First-principles data

HSE06 run on monoclinic ZrO2 [P21/c, no. 14], lanthanum atom occupying a zirconium lattice site adjacent to an oxygen vacancy, charge 0, spin 1/2, on the O site with 3 Zr at a mean 2.09 Å, about C1 symmetry, nucleus: Zr with 6 O at 2.03 to 2.28 Å, with the most spin (remark: hardly checked against measurements for such a metal; much of the isotropic part may be the PAW potential's error; the isotropic part is numerically unsure by about 3 MHz; the orbital term is left out, and may be large; the isotropic part lacks core polarization) finished: a_iso(⁹¹Zr) = -53.6 MHz